First-principles data

crystal; case; functional; remark; result
the reaction SiFCH3* → CH3* + SiF* on Mo(110); -; rev-vdW-DF2; not checked against measurements; ΔEr (each adsorbed species calculated separately) -0.79 eV
bare W(110); "reaction Mo(cht)(CO)3 → Mo(cht)(CO)2* + CO* (Mo(cht)(CO)3 = tricarbonyl(cycloheptatriene)molybdenum) at a full inhibitor layer of 3-hexyne (bound by hexyne → C6H9* + ½ H2; 3.4 per nm²), 1.48 nm² cell"; r2SCAN+rVV10; "not checked against measurements; a product has no bond to the surface, and might desorb"; E(adsorbed products) − E(separated reactants) 1.15 eV
Si(111) with one H bonded to every outermost Si atom; etch step (*Si)3SiCl + Cl2(g) → (*Si)2SiCl2 + *SiCl (Cl2 breaking the Si-Si back bond), 1.15 nm^2 surface supercell; RPBE//r2SCAN+rVV10; "not checked against measurements; a ligand bridges two atoms, which the equation doesn't show; other bonds change too"; energy change from the separated reactants to the product 0.49 eV
clean Cu(111); "reaction MoCl5 → MoCl4* + Cl* at a full inhibitor layer of acetic acid (bound by AcOH → C2H3O2* + ½ H2; 6.7 per nm²), less one molecule per cell,, simulation cell cross-section 1.48 nm²"; rev-vdW-DF2//r2SCAN+rVV10; "not checked against measurements; the inhibitors move aside, over an unknown barrier"; E(adsorbed products) − E(separated reactants) -1.71 eV
reaction Rh(C2H4)(Cp)* → Rh(C2H4)* + (Cp)* on Rh(211); -; r2SCAN+rVV10//rev-vdW-DF2; "this method puts whole depositions too far uphill; the slab's lower magnetic state isn't used"; ΔEr (each adsorbed species calculated separately) -0.62 eV
CH3N* dissociation to CH3* + N* at the (111) surface of iridium; -; RPBE//rev-vdW-DF2; not checked against measurements; ΔEr (each adsorbed species calculated separately) 0.41 eV
bond scission in Si3H8* yielding SiH3SiH2SiH2* + H* on Si-terminated CoSi2(111) after adsorption of an additional 16.1 Si atoms nm⁻²; cell cross-section 1.12 nm^2; r2SCAN+rVV10//rev-vdW-DF2; not checked against measurements; ΔEr (each adsorbed species calculated separately) -1.16 eV
conversion of surface-bound cyclo[C(CH2CH2)CHCHCHCHCH] to cyclo[C(CHCH2)CHCHCHCHCH] by O adatoms, with OH* as co-product, on Ru(10-15); -; RPBE//rev-vdW-DF2; not checked against measurements; ΔEr (each adsorbed species calculated separately) -0.19 eV
MoO2I2* → MoOI2* + O* on the Si-terminated Mo5Si3(110) surface; -; rev-vdW-DF2; this method puts whole depositions too far uphill; ΔEr (each adsorbed species calculated separately) -1.10 eV
amorphous Al2O3 with 7.2 OH per 100 Å² of surface; "reaction iPrOH → OiPr* + H* (by O-H scission; iPrOH = isopropanol), simulation cell cross-section 1.11 nm²"; r2SCAN+rVV10; "not checked against measurements; one patch of a glass that a learned potential made; the product is barely a minimum; the slab has a lower form"; E(adsorbed products) − E(separated reactants) -0.66 eV
reaction H2* + F* → HF* + H* on Si-terminated hexagonal MoSi2(10-11); -; rev-vdW-DF2; not checked against measurements; ΔEr (each adsorbed species calculated separately) 0.61 eV
the reaction NH3* + O* → NH2* + OH* on Al/Sc-terminated Al3Sc(111); -; optB88-vdW//rev-vdW-DF2; not checked against measurements; ΔEr (each adsorbed species calculated separately) 0.72 eV
the reaction Mo(HN(CH3)2)(N(CH3)2)(NH2)* → Mo(N(CH3)2)(NH2)* + HN(CH3)2* on Mo/N-terminated β-Mo2N(001); -; RPBE//rev-vdW-DF2; this method puts whole depositions too far uphill; ΔEr (each adsorbed species calculated separately) -0.06 eV
dissociation of adsorbed SiH3SiH into adsorbed SiH3 and SiH on the Si-terminated TaSi2(10-12) surface; -; r2SCAN+rVV10//rev-vdW-DF2; not checked against measurements; ΔEr (each adsorbed species calculated separately) -0.24 eV
clean Pt(111); reaction Hf(MeCp)2Me2 → Hf(MeCp)2Me* + Me* (Hf(MeCp)2Me2 = dimethylbis(methylcyclopentadienyl)hafnium), simulation cell cross-section 1.07 nm²; optB88-vdW//r2SCAN+rVV10; "not checked against measurements; its electronic state is in doubt"; E(adsorbed products) − E(separated reactants) -2.76 eV
amorphous HfO2 with 6.7 OH per 100 Å² of surface; "reaction PhPO3H2 → C6H6O3P* + H* (by O-H scission; PhPO3H2 = phenylphosphonic acid), simulation cell cross-section 1.19 nm²"; rev-vdW-DF2//r2SCAN+rVV10; "not checked against measurements; one patch of a glass that a learned potential made"; E(adsorbed products) − E(separated reactants) -2.22 eV